Calculated properties

| Crystal | Symmetry | Case | Theory | Remark | Result |
|---|---|---|---|---|---|
| AlIn₃P₄ | P-43m, #215 | bands: hse06, direction: fastest, kelvin: 600, field: 100, length: 50, height: 0.72 | ensemble Monte Carlo (on r2SCAN's valleys corrected by HSE06, with an input set by hand) | with an input chosen by hand | average electron velocity over the first 50 nm at 100 kV/cm and 600 K 2.31 10⁷ cm/s; longitudinal electron mobility (∥ E, Monte Carlo, 600 K) 690 cm²/(V s) |
| Rb2Na2TiO4 | I-42m | - | ensemble Monte Carlo (on r2SCAN's valleys corrected by HSE06) | - | average electron velocity over the first 50 nm at 100 kV/cm and 600 K 0.10 10⁷ cm/s; electron drift velocity at 100 kV/cm and 600 K 0.10 10⁷ cm/s |